According to PBEsol, trigonal VMoN2 in P-3m1, trigonal (+2.4% (0001) biaxial strain) has a mean atomic volume of 9.5 Å3/atom.

According to PET-MAD-S 1.6+D3(BJ) (machine-learned potential), tetragonal SrPbBr4 in P4/nmm, tetragonal has a wavenumber of the lowest-lying optical phonon at the Brillouin zone centre (negative if imaginary) of -48.22 1/cm.